First-principles data

1. LuSc2WRu4 in I4/mmm: r²SCAN net magnetic moment 0.00 μB/atom
2. monoclinic Nb22Se5S6 in C2/m, No. 12: r²SCAN net magnetic moment 0.00 μB/atom
3. triclinic Sn15PbZn16As8P24 in P1, No. 1: r2SCANh net magnetic moment 0.00 μB/atom
4. orthorhombic Cu2PbO3 in Pmmn, No. 59: HSE net magnetic moment 0.00 μB/atom
5. hexagonal BiSc5Sb4 in P63/mmc, No. 194: r2SCAN+rVV10 net magnetic moment 0.00 μB/atom
6. Y3RhC4 in Immm: r2SCAN+rVV10 net magnetic moment 0.00 μB/atom
7. CeCu3Mn4O12 in Im-3: r²SCAN net magnetic moment 0.51 μB/atom
8. rhombohedral Sc7O3N4 in R-3m, No. 166: r²SCAN net magnetic moment 0.00 μB/atom
9. orthorhombic Be13C5N2 in Pnnm, No. 58: r²SCAN net magnetic moment 0.00 μB/atom
10. ThCr2Si2-type Ni2SmAs2: r²SCAN (remark: 4f moments left out) net magnetic moment 0.00 μB/atom
11. trigonal CoFe2 in P-3m1, No. 164: r²SCAN net magnetic moment 2.45 μB/atom
12. triclinic Ta9Zr4C11 in P1, No. 1: r²SCAN net magnetic moment 0.00 μB/atom